First-principles data

Mn$_{3}$Ti (P3m1), V$_\text{Mn}^{0}$ center (site 4 of 5), Mn-rich case, periodic cell with 36 atoms by vdW-DF2 (remark: doubtful: it includes the strain energy of another functional's geometry) → formation enthalpy 1.09 eV
Al$_{6}$InP$_{7}$ (I-4m2), In$_\text{i}^{0}$ center, 28-site supercell, all Δμ = 0 relative to the elemental phases by PET-OMAD-S+D3(BJ) (machine-learned potential) → formation enthalpy 3.24 eV
MgYNiCu (F-43m), neutral Ni vacancy, 32-atom cell, from the pure elements by DFT-PBEsol → formation enthalpy 0.48 eV
ZnSrB$_{2}$O$_{5}$ (C2), Ar$_\text{i}^{0}$ center, 27-site supercell, all Δμ = 0 relative to the elemental phases by DFT (LDA) (remark: doubtful: it includes the strain energy of another functional's geometry) → formation enthalpy 2.06 eV